Computed values

formula, space group, functional, result
Ca3PdAg2, Cmmm, r2SCAN, unscreened Drude plasma energy 5.58 eV; minimum unscreened plasma energy over polarizations 5.50 eV; position of the lowest plasmon resonance 10.36 eV; negative of the ratio of the real to the imaginary part of the permittivity at 633 nm 1.7; α_s (opaque sample) 29 %; light transmittance τ_v of a 10 nm layer 52 %
SnBi3, Pmm2, r2SCAN+rVV10, unscreened Drude plasma energy 6.21 eV; minimum unscreened plasma energy over polarizations 4.28 eV; position of the lowest plasmon resonance 4.95 eV; spectral width of the transmission window above the plasmon 0.00 eV; negative of the ratio of the real to the imaginary part of the permittivity at 633 nm 1.2; α_s (opaque sample) 18 %
Pt5Ag2Zn, I4/mmm, r2SCAN, unscreened Drude plasma energy 4.21 eV; minimum unscreened plasma energy over polarizations 3.17 eV; position of the lowest plasmon resonance 23.96 eV; negative of the ratio of the real to the imaginary part of the permittivity at 633 nm 0.50; α_s (opaque sample) 31 %; light transmittance τ_v of a 10 nm layer 17 %
La8NiCu2, C2/m, r2SCAN, unscreened Drude plasma energy 2.43 eV; minimum unscreened plasma energy over polarizations 1.86 eV; position of the lowest plasmon resonance 10.68 eV; negative of the ratio of the real to the imaginary part of the permittivity at 633 nm 0.44; α_s (opaque sample) 34 %; light transmittance τ_v of a 10 nm layer 21 %
HfMnPt6, P4/mmm, r2SCAN, unscreened Drude plasma energy 4.68 eV; minimum unscreened plasma energy over polarizations 4.23 eV; α_s (opaque sample) 42 %; light transmittance τ_v of a 10 nm layer 13 %; hyperbolic bandwidth 0.00 eV; interband ε_2 averaged over 800–2500 nm 27
Sr2ScPd4Ge3, P-4m2, r2SCAN, unscreened Drude plasma energy 3.54 eV; minimum unscreened plasma energy over polarizations 2.30 eV; position of the lowest plasmon resonance 13.27 eV; negative of the ratio of the real to the imaginary part of the permittivity at 633 nm 0.50; α_s (opaque sample) 43 %; light transmittance τ_v of a 10 nm layer 41 %
ScW2Tc3, P4/mmm, r2SCAN, unscreened Drude plasma energy 3.87 eV; minimum unscreened plasma energy over polarizations 3.21 eV; position of the lowest plasmon resonance 11.37 eV; α_s (opaque sample) 40 %; light transmittance τ_v of a 10 nm layer 9 %; hyperbolic bandwidth 0.00 eV
TiNbIn, P63/mmc, r2SCAN, unscreened Drude plasma energy 3.01 eV; minimum unscreened plasma energy over polarizations 2.64 eV; position of the lowest plasmon resonance 16.61 eV; α_s (opaque sample) 43 %; light transmittance τ_v of a 10 nm layer 19 %; hyperbolic bandwidth 0.00 eV